Calculated properties

We ran PBEsol+DMFT on CoRuSb$_2$ (space group P2$_1$/m, #11) and found that its largest persistent d-electron local moment in the paramagnet is 0.123 μB, its largest instantaneous d-shell magnetic moment is 1.411 μB and its ratio of the quasiparticle effective mass to the band mass is 1.268. We ran PBEsol+DMFT on MgMn$_2$C (space group R3m, #160) and found that its largest persistent d-electron local moment in the paramagnet is 1.815 μB, its largest instantaneous d-shell magnetic moment is 2.561 μB and its ratio of the quasiparticle effective mass to the band mass is 3.995. When Fe7Sn (space group I4/mmm) is calculated with PBEsol+DMFT, the largest persistent d-electron local moment in the paramagnet is 2.427 μB and the largest instantaneous d-shell magnetic moment is 2.667 μB. We ran PBEsol+DMFT on VPt3Se6Te2 (space group P3m1) (+2% uniaxial strain along [11-20]) and found that its largest persistent d-electron local moment in the paramagnet is 2.075 μB and its largest instantaneous d-shell magnetic moment is 2.493 μB. When CuCo (space group Pmma, #51) is calculated with PBEsol+DMFT, the largest persistent d-electron local moment in the paramagnet is 1.016 μB, the largest instantaneous d-shell magnetic moment is 1.642 μB and the ratio of the quasiparticle effective mass to the band mass is 2.797. We ran PBEsol+DMFT on manganese ditelluride (MnTe$_2$) (space group P6$_3$mc, #186) (in the TiTe$_2$ lattice) and found that its largest persistent d-electron local moment in the paramagnet is 3.236 μB and its largest instantaneous d-shell magnetic moment is 3.448 μB. We ran PBEsol+DMFT on Ta2VSiC4 (space group P3m1) and found that its largest persistent d-electron local moment in the paramagnet is 0.255 μB, its largest instantaneous d-shell magnetic moment is 1.734 μB and its ratio of the quasiparticle effective mass to the band mass is 1.113. When Rh$_5$Ni$_3$ (space group Cmmm, #65) (in the Cu$_5$Ni$_3$ lattice) is calculated with PBEsol+DMFT, the largest persistent d-electron local moment in the paramagnet is 0.198 μB, the largest instantaneous d-shell magnetic moment is 1.272 μB and the ratio of the quasiparticle effective mass to the band mass is 1.403. We ran PBEsol+DMFT on TiAl$_3$N$_4$ (space group Pm$\bar{3}$m, #221) and found that its largest persistent d-electron local moment in the paramagnet is 0.185 μB, its largest instantaneous d-shell magnetic moment is 1.446 μB and its ratio of the quasiparticle effective mass to the band mass is 1.336. We ran PBEsol+DMFT on MoSn$_3$Se$_8$ (space group P3m1, #156) and found that its largest persistent d-electron local moment in the paramagnet is 0.921 μB, its largest instantaneous d-shell magnetic moment is 2.088 μB and its ratio of the quasiparticle effective mass to the band mass is 1.807. When Sc$_2$MnCuPb$_4$ (space group Amm2, #38) is calculated with PBEsol+DMFT, the largest persistent d-electron local moment in the paramagnet is 3.326 μB and the largest instantaneous d-shell magnetic moment is 3.509 μB. We ran PBEsol+DMFT on La$_3$Ni$_2$N$_6$ (space group I4/mmm, #139) (at 3 gigapascals) and found that its largest persistent d-electron local moment in the paramagnet is 0.036 μB, its largest instantaneous d-shell magnetic moment is 1.106 μB and its ratio of the quasiparticle effective mass to the band mass is 1.035. We ran PBEsol+DMFT on Mn$_4$Rh$_4$Ir$_3$PtSi$_4$ (space group P$\bar{4}$3m, #215) and found that its largest persistent d-electron local moment in the paramagnet is 3.755 μB and its largest instantaneous d-shell magnetic moment is 3.878 μB. We ran PBEsol+DMFT on Co3Pd (space group P-6m2) (on the lattice of Co3Ni) and found that its largest persistent d-electron local moment in the paramagnet is 0.775 μB, its largest instantaneous d-shell magnetic moment is 1.602 μB and its ratio of the quasiparticle effective mass to the band mass is 2.024. We ran PBEsol+DMFT on Fe$_4$PtNi (space group P6/mmm, #191) (-1% isotropic strain within the (0001) plane) and found that its largest persistent d-electron local moment in the paramagnet is 1.635 μB and its largest instantaneous d-shell magnetic moment is 2.284 μB. We ran PBEsol+DMFT on Pd5AuIn4 (space group P4/mmm) (+3% biaxial strain in the (100) plane) and found that its largest persistent d-electron local moment in the paramagnet is 0.012 μB, its largest instantaneous d-shell magnetic moment is 0.635 μB and its ratio of the quasiparticle effective mass to the band mass is 1.006. We ran PBEsol+DMFT on VSb$_3$Se$_8$ (space group R$\bar{3}$m, #166) and found that its largest persistent d-electron local moment in the paramagnet is 1.717 μB and its largest instantaneous d-shell magnetic moment is 2.348 μB. When Ir$_2$CoAl$_3$ (space group P4/mmm, #123) is calculated with PBEsol+DMFT, the largest persistent d-electron local moment in the paramagnet is 0.246 μB, the largest instantaneous d-shell magnetic moment is 1.354 μB and the ratio of the quasiparticle effective mass to the band mass is 1.439. We ran PBEsol+DMFT on CoPt$_4$Ge$_3$ (space group I4/mmm, #139) (in the CoPt$_4$Cu$_3$ lattice) and found that its largest persistent d-electron local moment in the paramagnet is 0.572 μB, its largest instantaneous d-shell magnetic moment is 1.488 μB and its ratio of the quasiparticle effective mass to the band mass is 1.270. We ran PBEsol+DMFT on VMoNi12In2 (space group I4/mmm) and found that its largest persistent d-electron local moment in the paramagnet is 0.283 μB, its largest instantaneous d-shell magnetic moment is 1.902 μB and its ratio of the quasiparticle effective mass to the band mass is 1.408. We ran PBEsol+DMFT on Hf4Fe3Ir (space group P4/mmm) and found that its largest persistent d-electron local moment in the paramagnet is 0.428 μB, its largest instantaneous d-shell magnetic moment is 1.690 μB and its ratio of the quasiparticle effective mass to the band mass is 1.503. We ran PBEsol+DMFT on Zr$_2$PdSi$_2$ (space group Immm, #71) and found that its largest persistent d-electron local moment in the paramagnet is 0.012 μB, its largest instantaneous d-shell magnetic moment is 0.794 μB and its ratio of the quasiparticle effective mass to the band mass is 1.006. When NbSeS (space group P$\bar{3}$m1, #164) (P$\bar{3}$m1 atomic arrangement with 25% mixed pairs) is calculated with PBEsol+DMFT, the largest persistent d-electron local moment in the paramagnet is 0.166 μB, the largest instantaneous d-shell magnetic moment is 1.692 μB and the ratio of the quasiparticle effective mass to the band mass is 1.126. When VCrP8 (space group C2) (on the lattice of TiCrP8) is calculated with PBEsol+DMFT, the largest persistent d-electron local moment in the paramagnet is 0.955 μB, the largest instantaneous d-shell magnetic moment is 2.111 μB and the ratio of the quasiparticle effective mass to the band mass is 1.969.